First-principles data

Compound, Space group, Theory, Remark, Result, observed
TaP, P-6m2, PET-OMat-S (machine-learned potential), -, Hill shear modulus 126.6 GPa; Young's modulus (Voigt–Reuss–Hill average) 312.9 GPa; elastic constant C11 291.2 GPa; elastic constant C12 123.2 GPa; elastic constant C13 135.8 GPa; elastic constant C33 439.3 GPa, -
SnSi3O8, C2, DFT-PBEsol, -, Hill shear modulus 22.55 GPa; Young's modulus (Voigt–Reuss–Hill average) 38.72 GPa, -
cinnabar (mercury(II) sulfide), -, r2SCAN+rVV10, -, Hill shear modulus 14.09 GPa; Young's modulus (Voigt–Reuss–Hill average) 35.47 GPa; elastic constant C11 40.78 GPa; elastic constant C12 10.89 GPa; elastic constant C13 17.49 GPa; elastic constant C33 50.59 GPa, "C11 = 35.36 GPa (cinnabar, single crystal), C12 = 7.02 GPa (cinnabar, single crystal), C13 = 8.66 GPa (cinnabar, single crystal), C33 = 50.92 GPa (α (cinnabar), single crystal, constant electric field)"
TiPBr, P3m1, MACE-MPA-0+D3(BJ) (machine-learned potential), -, Hill shear modulus 20.62 GPa; Young's modulus (Voigt–Reuss–Hill average) 51.71 GPa; elastic constant C11 73.65 GPa; elastic constant C12 14.72 GPa; elastic constant C13 15.73 GPa; elastic constant C33 75.17 GPa, -
tetragonal ZrSiC2, "P-4m2, no. 115", SevenNet-0 (machine-learned potential), doubtful: it relaxed to a cell whose proportions differ from the given one's by over 8%, Hill shear modulus 46.29 GPa; Young's modulus (Voigt–Reuss–Hill average) 124.0 GPa; elastic constant C11 300.9 GPa; elastic constant C12 112.4 GPa; elastic constant C13 122.3 GPa; elastic constant C33 104.3 GPa, -
rhombohedral AlCl3 (aluminium trichloride), "R-3c, no. 167", DFT-PBE, -, Hill shear modulus 30.84 GPa; Young's modulus (Voigt–Reuss–Hill average) 71.90 GPa; elastic constant C11 65.29 GPa; elastic constant C12 5.81 GPa; elastic constant C13 24.44 GPa, -
rhombohedral ScSbSe2Te, "R3m, no. 160", PET-MAD-S 1.6+D3(BJ) (machine-learned potential), -, Hill shear modulus 25.93 GPa; Young's modulus (Voigt–Reuss–Hill average) 63.92 GPa; elastic constant C11 87.62 GPa; elastic constant C12 21.61 GPa; elastic constant C13 21.99 GPa; elastic constant C33 58.15 GPa, -
NaCl-type cadmium monosulfide, -, MACE-MPA-0 (machine-learned potential), -, Hill shear modulus 30.65 GPa; Young's modulus (Voigt–Reuss–Hill average) 80.40 GPa; elastic constant C11 113.3 GPa; elastic constant C12 50.06 GPa; elastic constant C44 30.01 GPa; Voigt-Reuss-Hill Poisson ratio ν_VRH 0.312, "CdS (P63mc): Young's modulus = 42 GPa; CdS (hexagonal, P63mc): shear modulus = 15 GPa (polycrystal, 293 K), Poisson's ratio = 0.38 (polycrystal, 293 K)"